Calculated properties

CuY2LuS4 (P4/mmm) was studied in r²SCAN, where its magnetic moment equals 0.0 μB per atom.

K2NaAlP2 (Ibam) was studied in PBE, where its magnetic moment equals 0.0 μB per atom.

Within PBEsol, LiGaO2 (lithium gallate) (P41212) is found to have a magnetic moment of 0.0 μB per atom.

Within r2SCAN+U, FeTaO4 (iron(III) tantalate) (Cmmm) is found to have a magnetic moment of 0.0 μB per atom.

Within r²SCAN, TlMg3Sm2 (R-3m) (remark: 4f moments left out) is found to have a magnetic moment of 0.0 μB per atom.

Within r2SCAN+rVV10, Pb2Na2Se3 (C2/c) is found to have a magnetic moment of 0.0 μB per atom.

KTaF6 (potassium hexafluorotantalate) (P63/mmc) was studied in r²SCAN, where its magnetic moment equals 0.0 μB per atom.

Co2BeS4 (Fd-3m) was studied in PBE, where its magnetic moment equals 0.0 μB per atom.

ZrCeAs4 (Pmn21) was studied in r²SCAN, where its magnetic moment equals 0.0 μB per atom.

Within HSE06, ScRbO2 (R-3m) is found to have a magnetic moment of 0.0 μB per atom.

Within r2SCAN+U+rVV10, V2SBr4 (C2/c) is found to have a magnetic moment of 0.0 μB per atom.

Within r2SCAN+U, FeMnSiO4 (P21) is found to have a magnetic moment of 0.0 μB per atom.

Within r²SCAN, Cd3CuRbS4 (I-4m2) is found to have a magnetic moment of 0.0 μB per atom.

AgTmH (P4/mmm) was studied in r²SCAN (remark: 4f moments left out), where its magnetic moment equals 0.1 μB per atom.

Within PBE, full-Heusler Pd2LiGe is found to have a magnetic moment of 0.0 μB per atom.

Within r2SCAN+rVV10, SrKCl3 (R-3) is found to have a magnetic moment of 0.0 μB per atom.

Within r²SCAN, Sn3Pb2Te5 (R3m) is found to have a magnetic moment of 0.0 μB per atom.

CuScGe (F-43m) was studied in r²SCAN, where its magnetic moment equals 0.0 μB per atom.

rock-salt LaAs (Fm-3m) was studied in BEEF-vdW, where its magnetic moment equals 0.0 μB per atom.

Within r²SCAN, Gd2H4Te (R-3m) is found to have a magnetic moment of 0.0 μB per atom.

Ni13Li6Si6O32 (C2/m) was studied in r2SCAN+U (remark: the magnetic order is undecided), where its magnetic moment equals 0.3 μB per atom.

NbB6 (Pm-3m) was studied in PBE, where its magnetic moment equals 0.0 μB per atom.

Sr2Fe2O5 (P4/mmm) was studied in r2SCAN+U, where its magnetic moment equals 0.0 μB per atom.

Li2N3Cl (Pmc21) was studied in PBE, where its magnetic moment equals 0.0 μB per atom.